Simulation summary

crystal, space group, functional, result
Rb₂GdYSe₄ (rubidium gadolinium yttrium selenide), "P3̄m1, #164", r2SCAN+rVV10, magnitude of the Gd quadrupole coupling constant 82.1 MHz; highest pure quadrupole resonance frequency of gadolinium 41.0 MHz; EFG Vzz (Y) 1.46 ×10²¹ V/m²; Y-site field-gradient asymmetry parameter 0.00
CaRhGa4, Cmcm, DFT (r2SCAN), bare Drude plasma energy 4.97 eV; lowest principal unscreened plasma frequency 4.20 eV; position of the lowest plasmon resonance 14.01 eV; plasmonic figure of merit −ε′/ε″ at 633 nm 0.47; opaque-surface solar absorptance α_sol 31 %; daylight transmittance of a 10 nm film 23 %
NaU₂O₂Br₆, "Immm, #71", r2SCAN+rVV10, average QTAIM atomic volume of Na 11.5 Å³; average QTAIM atomic volume of U 18.5 Å³; average QTAIM atomic volume of O 16.7 Å³; average QTAIM atomic volume of Br 39.1 Å³
Tl₂PbSiO₄, "Pmn2₁, #31", hybrid DFT (HSE06), calculated smallest valence-to-conduction band separation at the same k-point 2.58 eV; calculated Eg^SOC 2.39 eV; calculated lowest direct bandgap including spin-orbit interaction 2.51 eV